| formula | space group | method | result |
|---|---|---|---|
| AuNi2 | Fd-3m | DFT-r2SCAN | states at Fermi level with spin-orbit coupling 0.80 per eV per atom |
| C2GaSc4Sn | P-6m2 | DFT-r2SCAN | states at Fermi level with spin-orbit coupling 0.16 per eV per atom |
| MgPtSc | Cmcm | DFT-r2SCAN | states at Fermi level with spin-orbit coupling 0.60 per eV per atom; cohesive energy with spin-orbit coupling 4.55 eV/atom |
| Ho3Pt4 | R-3 | DFT-r2SCAN | states at Fermi level with spin-orbit coupling 0.35 per eV per atom |
| PuCu2 | Imma | DFT-r2SCAN | states at Fermi level with spin-orbit coupling 0.84 per eV per atom |
| AgHf5Mn4 | P4/mmm | DFT-r2SCAN | states at Fermi level with spin-orbit coupling 0.70 per eV per atom |
| MnRh4Sn3Sr2 | P-4m2 | DFT-r2SCAN | states at Fermi level with spin-orbit coupling 0.43 per eV per atom |
| Ca2Ir3PdGe4 | P-4m2 | DFT-r2SCAN | states at Fermi level with spin-orbit coupling 0.56 per eV per atom |